DFT results

1. AlGa₂InP₂Sb₂ [P1]: HSE06 hybrid DFT (remark: doubtful: it includes the strain energy of another functional's geometry) enthalpy of mixing ΔH_mix from the C2 end members InGa₃P₂Sb₂ and InAl₃P₂Sb₂ 0.990 meV per atom